Within r2SCAN+rVV10, ZrSrOx glass (Zr:Sr = 61:39) (remark: a learned potential made the glass) is found to have a density of 4.96 g/cm³.

Within r2SCAN+rVV10, AlHfZrTiOx glass (Al:Hf:Zr:Ti = 52:24:16:8) (remark: a learned potential made the glass) is found to have a density of 5.33 g/cm³.

Cu–Zr glass (58.6 at.% Cu and 41.4 at.% Zr) was studied in r2SCAN meta-GGA (remark: a learned potential made the glass), where its density equals 7.60 g/cm³.

Sn–Ge–Te glass (12 at.% Sn, 22 at.% Ge and 66 at.% Te) was studied in r2SCAN+rVV10 (remark: a learned potential made the glass), where its density equals 5.681 g/cm³, its Young's modulus equals 24.158 GPa, its mean coordination equals 2.760, its mean bond length equals 2.788 Å and its formation energy equals -0.001 eV/atom.

Within r2SCAN+rVV10, Zn-doped In₂O₃ glass (13 cation % Zn) (remark: a learned potential made the glass) is found to have a density of 6.787 g/cm³, a Young's modulus of 111.240 GPa, a mean coordination of the cations of 5.452, a mean bond length of 2.144 Å and a formation energy of -1.753 eV/atom.

Within r2SCAN+rVV10, lanthanum aluminum oxide glass (La₀.₅₂Al₀.₄₈O₁.₅) (remark: a learned potential made the glass) is found to have a density of 5.04 g/cm³.

InZnO glass (atomic ratio In:Zn:O = 28.6:14.3:57.1) was studied in r2SCAN+rVV10 (remark: a learned potential made the glass), where its density equals 6.51 g/cm³.

Within r2SCAN+rVV10, Si-Ba-Al-O-N glass (cation ratio Si:Ba:Al = 63:22:15, N/(N+O) = 0.19) (remark: a learned potential made the glass) is found to have a density of 3.380 g/cm³, a Young's modulus of 74.802 GPa, a mean coordination of the cations of 4.810, a mean bond length of 2.100 Å and a formation energy of -2.723 eV/atom.

amorphous Co56P21Zr12B11 was studied in r2SCAN meta-GGA (remark: a learned potential made the glass), where its density equals 7.32 g/cm³.

Within r2SCAN+rVV10, Hf-Al-O-N glass (cation ratio Hf:Al = 64:36, N/(N+O) = 0.48) (remark: a learned potential made the glass) is found to have a density of 8.088 g/cm³, a Young's modulus of 169.631 GPa, a mean coordination of the cations of 5.295, a mean bond length of 2.051 Å and a formation energy of -2.558 eV/atom.

scandium aluminum lanthanum oxide glass (Sc₀.₄₆Al₀.₃₃La₀.₂₁O₁.₅) was studied in r2SCAN+rVV10 (remark: a learned potential made the glass), where its density equals 4.31 g/cm³.

amorphous Si75Mg25 oxide was studied in r2SCAN+rVV10 (remark: a learned potential made the glass), where its density equals 2.47 g/cm³.